Computed values

r2SCAN on HSE06 geometries predicts that an interstitial vanadium atom in Si (q = 0, S = 5/2, approximately Td symmetry) (remark: the ground state is unsure) has an integrated spin density summed over all Si sites of 2.29 electrons and an integrated spin density summed over all V sites of 2.71 electrons.